Computed values

Q: What does r2SCAN+rVV10 give for atomic N adsorbed on Pt(111), with a quarter layer of O in fcc hollows (2×2) (coverage of 0.94 nm⁻²) (remark: the program warned about an electronic state; a lower site may have been missed; at best metastable, as a reacted form is lower in r2SCAN+rVV10; a bond of the surface opens)?
A: The shortest N(adsorbate)-Pt(surface) bond length is 2.04 Å and the shortest N(adsorbate)-O(surface) bond length is 1.24 Å.